monoclinic HfO<sub>2</sub>, complex formed by the hydrogen interstitial and the hydrogen interstitial (H<sub>i</sub>–H<sub>i</sub>), net magnetization 1 μB (q = +1), 0 μB (q = 0), metastable geometry for q = +1; DD-r2SCAN (remark: one charge is never the lowest (negative U)); mass-weighted displacement ΔQ between the charge states (+1/0) 4.13 amu^½ Å; largest displacement of an atom between the charge states (+1/0) 0.80 Å